DFT results

In2Ga6Se7S (space group P3m1), neutral Se vacancy (site 6 of 7), 48-atom cell
functional: mBEEF
calculated largest gap near E_F: 0.596 eV
calculated gap between the highest occupied and lowest unoccupied levels: 0.596 eV

WTaS₂Se₂ (space group P3m1), molybdenum replacing tungsten, 1/4 substitution
functional: vdW-DF-cx
remark: doubtful: it includes the strain energy of another functional's geometry
substitution energy E_sub: -0.38 eV

Sn₄AuPt (space group P4/mmm)
functional: AM05
remark: doubtful: it includes the strain energy of another functional's geometry
E_form: -0.21 eV/atom

Cu₆Ni₆Mn₃Sc (space group R3)
functional: PET-OMat-S (machine-learned potential)
V/N: 12.5 Å3/atom

Sc5Ag4In (space group P4/mmm), (110) surface, 4.8 Å film
functional: PBEsol
density of states within about 0.2 eV of the Fermi energy: 1.266 states/eV per atom

TiSr₃O₅ (space group I4/mcm)
functional: HSE06
calculated largest gap near E_F: 4.711 eV
calculated gap between the highest occupied and lowest unoccupied levels: 4.711 eV

Sn₈Cu₃Au₅ (space group P3̄m1), neutral boron at an interstitial site, 48-atom simulation cell, with respect to the elemental phases
functional: HSE06
remark: doubtful: it includes the strain energy of another functional's geometry
formation energy E_f: 3.09 eV

SnPbTe₂ (space group R3m)
functional: r²SCAN
calculated lowest direct band-gap energy E_dir: 1.210 eV